| compound | space group | case | functional | remark | result |
|---|---|---|---|---|---|
| Cu2Sb-type MnAlGe | P4/nmm | (001) surface, 5.8 Å film | PBE | doubtful | average DOS within approximately ±0.2 eV of the Fermi level 0.432 states/eV per atom; spin polarization around the Fermi energy 25.22 % |
| NbTiCN | No. 160 | (11-20)-oriented surface, 6.1 Å thin film | PBE | - | average DOS within approximately ±0.2 eV of the Fermi level 0.429 states/eV per atom |